DFT results

Within transition-state theory on HSE06-D3(BJ)//r2SCAN+rVV10, the reaction Mo(cht)(CO)3 → Mo(cht)(CO)2* + CO (Mo(cht)(CO)3 = tricarbonyl(cycloheptatriene)molybdenum) at a full inhibitor layer of acetic acid (bound by AcOH + OH* → C2H3O2* + H2O; 3.4 per nm²), less one molecule per cell, on amorphous SiO$_2$ with 4.1 OH/nm² (10 Pa gas pressure, 1.45 nm² cell) (remark: not checked against measurements; from a constrained structure, not a true saddle; one patch of a glass that a learned potential made; the slab has a lower form; with estimated vibrations) is found to have a log10 of the net rate per site in s⁻¹ at 150 °C, for this reaction in the absence of competing ones of -19.7, a log10 of the net rate per site in s⁻¹ at 250 °C, for this reaction in the absence of competing ones of -16.1 and a log10 of the net rate per site in s⁻¹ at 350 °C, for this reaction in the absence of competing ones of -13.7.
Within transition-state theory on r2SCAN+rVV10, the reaction [C6H4S]H* + RuO4 → [C6H4S]ORuO2(OH)* at a full inhibitor layer of benzenethiol (bound by PhSH + NH2* → C6H5S* + NH3; 3.4 per nm²), less one molecule per cell, on amorphous Si3N4 with 4.3 NH2 and 4.3 NH per nm² (1.16 nm² cell, gas at 10 Pa) (remark: not checked against measurements; from a constrained structure, not a true saddle; its edge-sharing tetrahedra may be unusually reactive; one patch of a glass that a learned potential made; the slab has a lower form; the true top may be higher; with estimated vibrations) is found to have a log10 of the net rate per site in s⁻¹ at 150 °C, for this reaction in the absence of competing ones of -4.3, a log10 of the net rate per site in s⁻¹ at 250 °C, for this reaction in the absence of competing ones of -3.5 and a log10 of the net rate per site in s⁻¹ at 350 °C, for this reaction in the absence of competing ones of -2.9.
Within transition-state theory on optB88-vdW//r2SCAN+rVV10, the reaction Ru(PhEt)(Et-chd) → Ru(PhEt)* + Et-chd* (Ru(PhEt)(Et-chd) = (1-ethyl-1,4-cyclohexadiene)(ethylbenzene)ruthenium) at a full inhibitor layer of aniline (bound by aniline → C6H6N* + ½ H2; 1.9 per nm²) on clean (0001) facet of Ru (10 Pa gas pressure, 1.57 nm² cell) (remark: not checked against measurements; a spectator ligand has slipped on or left its metal; an unconfirmed saddle; its electronic state is in doubt; the inhibitors move aside, over an unknown barrier; the product can fall back, so it assumes a further step that takes 1 s; with estimated vibrations) is found to have a log10 of the net rate per site in s⁻¹ at 150 °C, for this reaction in the absence of competing ones of -11.8, a log10 of the net rate per site in s⁻¹ at 250 °C, for this reaction in the absence of competing ones of -9.9 and a log10 of the net rate per site in s⁻¹ at 350 °C, for this reaction in the absence of competing ones of -10.4.